Calculated properties

r²SCAN+rVV10 run on tetragonal (P42/nmc) phase of Hf0.25Zr0.75O2 doped with Gd on 12.5% of cation sites, with 3.12% of the O sites vacant for charge compensation, zero stress, one Zr21Hf7Gd4O62 special quasirandom structure (SQS) finished: average bond length lav of O = 2.168 Å